When orthorhombic PtPd2Co2 in Immm is calculated with DFT-r2SCAN, the closest Co–Co contact distance is 2.61 Å, the minimum cobalt–platinum bond distance d_min is 2.65 Å and the minimum palladium–platinum bond distance d_min is 2.66 Å.
We ran DFT-r2SCAN on monoclinic NpMnY2O8 in C2/m and found that its minimum manganese–oxygen bond distance d_min is 1.89 Å, its minimum neptunium–oxygen bond distance d_min is 1.89 Å and its minimum yttrium–oxygen bond distance d_min is 2.20 Å.